Formula & Space group & Theory & Calculated band gap [eV] \\
\hline
Na$_2$MnS$_3$ & No. 12 & DFT-HSE06 & 1.33 \\
NiCl2F2 & P4/mbm & r2SCAN+U+rVV10 & 1.81 \\
Sc$_5$Ni$_4$Ir & No. 123 & DFT-r2SCAN & 0.00 \\
Hg$_2$NbBr$_5$ & No. 107 & DFT-HSE06 & 0.00 \\
La$_3$NiBi & No. 62 & r2SCAN+rVV10 & 0.00 \\
YCoGa$_6$ & No. 123 & DFT-r2SCAN & 0.00 \\
C14H12BrN5O2 & P-1 & r2SCAN+rVV10 & 2.30 \\
SrNi2Fe(PO4)3 & Imma & DFT-HSE06 & 3.44 \\